Simulation summary

Si(001)-(2×1) surface terminated with hydrogen except at the reaction site, band of the Ge-H stretch of GeH bonded to three Si (one mode per cell) at the reacting site before the step Br* + H* → HBr(g) (at neighbouring atoms of two dimers in one row (Ge-Br and Ge-H)), 2.4 nm² supercell by r2SCAN+rVV10 (remark: not checked against measurements) → per-cell infrared absorption intensity for light polarized normal to the surface 18 km/mol